Simulation summary

Pt3Cu4 in R3 / r2SCAN / atomic volume: 13.3 Å³/atom
Fe<sub>6</sub>Ga<sub>6</sub>Ti in #71 / r2SCAN / atomic volume: 13.7 Å³/atom
Ag5Cu3F12 in P-62m / r2SCAN+U / atomic volume: 12.9 Å³/atom
Ag2MgF8 in P21/c / r2SCAN / atomic volume: 13.3 Å³/atom
LaMg4Ag2 in P42/mnm / r2SCAN / atomic volume: 23.0 Å³/atom
AlB<sub>2</sub>Y<sub>2</sub> in #65 / r2SCAN / atomic volume: 16.5 Å³/atom
GeInMoO<sub>6</sub> in #102 / r2SCAN+U / atomic volume: 11.0 Å³/atom
Ba3Sr2Ca7 in P2/m / r2SCAN / atomic volume: 51.5 Å³/atom